bare W(110), reaction HfCp2Cl2 → C10H9Cl2Hf* + H* (by C-H scission; HfCp2Cl2 = dichlorobis(cyclopentadienyl)hafnium) at a full inhibitor layer of aniline (bound by aniline → C6H6N* + ½ H2; 2.7 per nm²), 1.48 nm² cell, gas at 10 Pa by transition-state theory on r2SCAN+rVV10 (remark: not checked against measurements; with estimated vibrations) → Arrhenius activation energy at 250 °C, relative to the adsorbed state 1.46 eV, log10(A / s⁻¹) for the reaction from the adsorbed state at 250 °C 12.0, common logarithm of the forward reaction rate coefficient (per second, from the adsorbed state) at 250 °C -2.0, log10 of the back-reaction rate constant in s⁻¹ at 250 °C 2.5, log10 of the reactive sticking coefficient at 250 °C -11.9